{"compound": "Mg2ZnO3", "space_group": "P-3m1", "system": "+1% uniaxial strain along [0001]", "method": "PET-OMAD-S (machine-learned potential)", "remark": "without LO-TO splitting", "top optical phonon [cm⁻¹]": 602}